LC-ωPBE-D3(BJ)/SMD//B3LYP-D4 with no outer waters gives the aqueous conversion of C6H9NO6 (singlet, protonated at amine N and carboxyl O ×2) to C6H9NO6 (singlet, closed by a hydrogen bond from an acidic OH to another of its oxygens, protonated at carboxyl O ×3) (ligand, in any protonation state: nitrilotriacetate) (remark: not checked against measurements) a standard Gibbs free energy change at 25 °C of -1.5 kJ/mol.

HSE06 gives H on a lattice site in silicon (Si) (chemical potentials referenced to the elemental phases) (remark: not checked against measurements) a ΔH_f (E_F = E_VBM + E_g/2) of 3.59 eV, a favored charge state for the Fermi level at the gap center of 0.00 e, a defect formation energy of the 0 charge state for E_F at the valence band edge of 3.59 eV, a defect formation energy of the -1 charge state for E_F at the valence band edge of 4.40 eV and a defect formation energy of the -2 charge state for E_F at the valence band edge of 5.50 eV.